Calculated properties

crystal & space group & functional & result \\
\hline
Ca₃Ni₆PdB₂ & R-3m, no. 166 & r2SCAN meta-GGA & hyperbolic spectral bandwidth Δ(ħω) 0.00 eV; mean imaginary dielectric constant ε₂ due to interband transitions at wavelengths of 800 to 2500 nm 45 \\
TiRuPtGa & I-4m2, no. 119 & r2SCAN meta-GGA & number of electrons in occupied 4s states per Ga atom 1.2; normalized first moment of the occupied Ga 4s projected density of states about EF -7.66 eV; number of electrons in occupied 4p states per Ga atom 2.4; normalized first moment of the occupied Ga 4p projected density of states about EF -4.11 eV \\
LaAg₉Zn₃ & C2/m, no. 12 & r2SCAN meta-GGA & B0 94 GPa \\
NaCaMnH₆ & F-43m, no. 216 & HSE06 hybrid DFT & computed electronic band gap 2.68 eV \\